HSE06 predicts that interstitial Ag (Ag(i)) in m-HfO2 (total magnetic moment 1 μB for q = 0 and 0 μB for q = -1) (remark: one charge is never the lowest (negative U); one vibration describes it poorly; such barriers missed their lab check, and real ones can be far lower) has a classical capture barrier from the configuration-coordinate curves (electron capture at charge 0) of 0.00 eV and a Marcus capture barrier (electron capture at charge 0) of 0.00 eV. r²SCAN with semicore states gives an O atom (bonded to 1 In and 2 Ga at 1.83 to 2.20 Å) in amorphous InGaZnO4 (undefected host, quenched structure no. 3) (remark: such values missed their lab check; a learned potential made the glass) a quadrupole coupling C_Q of ¹⁷O of 4.85 MHz. r²SCAN+rVV10 on rev-vdW-DF2 geometries gives an ordered monolayer of the alkyne C10H18 (Si-H* + R-C≡CH → Si-CH=CHR*, R = octyl) on Si(111) surface whose outermost atoms are each bonded to one terminal H (packing density 3.91 molecules/nm², 2 per supercell) (remark: this kind of calculation missed its lab check; such changes were mostly too negative) a change in work function on coating (the step in the vacuum level, with no band bending) of -0.99 eV. transition-state theory on HSE06-D3(BJ)//r²SCAN+rVV10 predicts that tetrakis(dimethylamido)titanium adsorbed on a full inhibitor layer of bis(dimethylamino)dimethylsilane (bound by SiMe2(NMe2)2 + H* → SiC4H12N* + C2H7N; 2.0 per nm²), less one molecule per cell, on amorphous TiO2 with 4.1 OH per nm² (1.46 nm² cell, gas at 10 Pa) (remark: not checked against measurements; one patch of a glass that a learned potential made; with estimated vibrations) has a log10 of the equilibrium fractional coverage by the intact molecule, ignoring reactions (250 °C) of -6.4. optB88-vdW//rev-vdW-DF2 gives the reaction Ir(cyclo[CCHCHCHCH])(CO)2* → Ir(CO)2* + cyclo[CCHCHCHCH]* on Si-terminated IrSi(011) (axes b < a < c) (remark: the same calculation in rev-vdW-DF2 missed its lab check) an activation barrier from the adsorbed reactant of 0.62 eV. ωB97M-V//r²SCAN+rVV10 predicts that the reaction N2H4(g) → NH2* + NH2* (dissociative adsorption; NH2 goes to the Ga atom and NH2 to the N atom) at two top atoms that surface each other across a trough (bare Ga and bare N) on bare GaN(10-10) (1.32 nm² simulation cell) (remark: r2SCAN+rVV10 missed its lab check on barriers) has an activation barrier (from the adsorbed state) of 2.97 eV, a transition-state energy (relative to the separated reactants) of 0.86 eV and a reverse barrier of 2.50 eV. PBE0-D3(BJ)//ωB97X-D3(BJ) predicts that the gas-phase dissociative ionization e⁻ + Ir(iPr-amd)(CO)2 → Ir(CO)2⁺ + iPr-amd + 2 e⁻ (iPr-amd: N,N'-diisopropylacetamidinato) (remark: not checked against measurements; a ground state's spin is unsure) has a thermochemical threshold energy at 0 K of 12.96 eV. PBEsol on HSE06 geometries gives interstitial H complexed with the O self-interstitial (H(i)–O(i)) in bixbyite In2O3 in Ia-3 (charge 0, spin 1/2, about C1 symmetry, nucleus: In with 6 O at 2.17 to 2.24 Å, 2.64 Å from the atom with the most spin) (remark: this charge is never the stable one; the isotropic part lacks core polarization) an isotropic ¹¹⁵In hyperfine coupling a of -34.9 MHz and an axial ¹¹⁵In hyperfine coupling b (A∥ = a + 2b) of -1.34 MHz. ωB97M(2)//PBE0-D3(BJ) gives the gas-phase reaction Zn(OAc)2 → Zn(OAc) + OAc (remark: not checked against measurements) a bond dissociation enthalpy at 298 K of 438.4 kJ/mol. r2SCAN gives the 12 O atoms (those within 4 Å of the defect) at interstitial H (charge -1; as H on metal; nearest metals Zn at 1.7 Å, Zn at 1.7 Å, Zn at 2.4 Å, Zn at 3.1 Å and In at 3.1 Å) in amorphous In-Ga-Zn oxide (In:Ga:Zn = 1:3:2) (remark: not checked against measurements; a learned potential made the glass; usually not the lowest form at this charge; without the cell's charged background, about 0.2 eV higher per unit of positive charge) a mean initial-state O 1s binding-energy shift (relative to the same atoms without the defect) of -0.08 eV. transition-state theory on rev-vdW-DF2//r²SCAN+rVV10 gives the reaction NH3(g) → NH2* + H* (dissociative adsorption; NH2 goes to the Ga atom and H to the N atom) at two bonded surface atoms (bare Ga and bare N) on clean GaN(10-10) surface with one substitutional indium atom at the nearest like top-layer site not directly bonded to the reacting site (1.32 nm² simulation cell) (remark: r2SCAN+rVV10 missed its lab check on barriers; the adsorbed state is at another site) a log10 of the rate constant of crossing the barrier in s⁻¹ (from the adsorbed state, 700 °C) of 9.1, a log10 of the rate constant of crossing the barrier in s⁻¹ (from the adsorbed state, 900 °C) of 9.9 and a log10 of the rate constant of crossing the barrier in s⁻¹ (from the adsorbed state, 1100 °C) of 10.4. B2GP-PLYP-D3(BJ)//ωB97X-D3(BJ) predicts that the gas-phase dissociative ionization e⁻ + SiMe(NHMe) → SiMe + NHMe⁺ (rearranged) + 2 e⁻ (remark: not checked against measurements) has a thermochemical threshold energy at 0 K of 10.24 eV.